The (010) face of monoclinic Ca₂O₆PbSn [P2₁/c, monoclinic] (t_film = 11.6 Å) was studied in r²SCAN+rVV10, where its γ_surf equals 1.5 J m-2. Within PET-OMat-S (machine-learned potential), the (100) face of monoclinic Pd₅Sn [C2/m, monoclinic] (t_film = 8.3 Å) is found to have a γ_surf of 1.4 J m-2. The (010) face of orthorhombic MnO₈Sb₂Sn [Cmmm, orthorhombic] (t_film = 6.8 Å) was studied in DFT (PBEsol) (remark: not the ground state), where its γ_surf equals 0.5 J m-2. The (100) surface of WP2 [Cmc21] (6.3 Å film) was studied in PET-OMAD-S (machine-learned potential), where its γ_surf equals 2.4 J m-2. The (101) surface of Hf2TaGe2 [P4/mbm] (9.8 Å film) was studied in optB86b-vdW (remark: doubtful: it includes the strain energy of another functional's geometry), where its γ_surf equals 2.5 J m-2. The (10-10) face of rhombohedral Al₄Ge₂LaNi [R-3m, rhombohedral] (t_film = 3.6 Å) was studied in HSE06 hybrid DFT (remark: doubtful: it includes the strain energy of another functional's geometry), where its γ_surf equals 1.4 J m-2. Within PBEsol+SOC, the (0001) face of hexagonal Al₃Cr [P6₃/mmc, hexagonal] (t_film = 9.1 Å) is found to have a γ_surf of 1.2 J m-2. The (001) face of rock-salt neptunium monosulfide (t_film = 8.1 Å) was studied in HSE06 hybrid DFT (remark: doubtful: it includes the strain energy of another functional's geometry), where its γ_surf equals 0.1 J m-2. The (100) face of orthorhombic MoTa₃ [Pmma, orthorhombic] (t_film = 4.6 Å) was studied in PET-OMat-S (machine-learned potential), where its γ_surf equals 2.4 J m-2. The (101) face of vanadium dioxide(R) (t_film = 7.2 Å) was studied in HSE03 (remark: doubtful: it includes the strain energy of another functional's geometry), where its γ_surf equals 0.9 J m-2. The (11-20) face of trigonal ordered Cs₁.₅Rb₁.₅Bi [P3m1, trigonal] (t_film = 6.4 Å) was studied in HSE06 hybrid DFT (remark: doubtful: it includes the strain energy of another functional's geometry), where its γ_surf equals 0.1 J m-2. The (100) face of orthorhombic dicalcium cuprate (Ca₂CuO₃) [Immm, orthorhombic] (t_film = 6.5 Å) was studied in SevenNet-0 (machine-learned potential), where its γ_surf equals 1.1 J m-2. Within rev-vdW-DF2, the (0001) face of rhombohedral gold (Au) [R-3m, rhombohedral] (t_film = 14.3 Å) (remark: doubtful: it includes the strain energy of another functional's geometry) is found to have a γ_surf of 1.1 J m-2. When Au (Fm-3m) is measured, the mean surface energy is 1.4 J/m² (solid-vapor). The (010) surface of Sr2PbSnO6 [P21/c] (11.8 Å film) was studied in PBEsol+D3(BJ) (remark: doubtful: it includes the strain energy of another functional's geometry), where its γ_surf equals 1.5 J m-2. The (100) face of tetragonal GaNiRuV [I-4m2, tetragonal] (t_film = 7.6 Å) was studied in mBEEF (remark: doubtful: it includes the strain energy of another functional's geometry), where its γ_surf equals 2.5 J m-2. Within HSE06 hybrid DFT, the (100) face of tetragonal CoFe₅Mn₂ [I4mm, tetragonal] (t_film = 3.9 Å) (remark: doubtful: it includes the strain energy of another functional's geometry) is found to have a γ_surf of 1.6 J m-2.